{"compound": "α-quartz SiO2", "space_group": "P3221", "system": "Se on O's site, charge +1, spin 1/2, about C1 symmetry, nucleus: O with 2 Si at 1.62 Å, 2.88 Å from the atom with the most spin", "method": "r²SCAN on HSE06 geometries", "nuclear quadrupole coupling constant of ¹⁷O [MHz]": -5.09, "Voronoi atomic spin population ρ [electrons]": 0.031}